Calculated properties

Calculations on a neutral Y vacancy in YPt2B in P6222 (Y-rich) with r2SCAN yield a unrelaxed formation energy of 4.89 eV and a change of net moment of 0.0 μB.

With r2SCAN, we obtain for a neutral Y vacancy (V_{Y}) in TaY₃O₇ in C222₁ (8c site (0.23, 0.27, 0.26), under Y-rich conditions) a unrelaxed formation energy of 15.83 eV and a change of net moment of 1 μB.